Compound & Case & Method & Result \\
\hline
ordered SnS$_{0.5}$Se$_{0.5}$ & two-dimensional crystal & AM05 & average in-plane Young's modulus Y$_{2D}$ 31.91 N/m \\
AuGaSeTe & two-dimensional crystal & CHGNet 0.3.0 (machine-learned potential) & average in-plane Young's modulus Y$_{2D}$ 18.13 N/m \\
VSSe & sheet & GGA-PBE & average in-plane Young's modulus Y$_{2D}$ 83.14 N/m; largest local magnetic moment (spin contribution) 0.904 Bohr magnetons \\
ZrSeTe & two-dimensional crystal & GGA-PBE & average in-plane Young's modulus Y$_{2D}$ 53.19 N/m \\
WSSe & two-dimensional crystal & CHGNet 0.3.0 (machine-learned potential) & average in-plane Young's modulus Y$_{2D}$ 64.40 N/m \\
GeS$_{2}$Se$_{2}$Ti & 2D sheet & MACE-MPA-0 (machine-learned potential) & average in-plane Young's modulus Y$_{2D}$ 56.07 N/m \\
ordered In$_{0.5}$Ga$_{0.5}$Se & two-dimensional crystal & GGA-PBE & average in-plane Young's modulus Y$_{2D}$ 53.56 N/m \\
WMoTe4 & sheet & GGA-PBEsol & average in-plane Young's modulus Y$_{2D}$ 92.40 N/m \\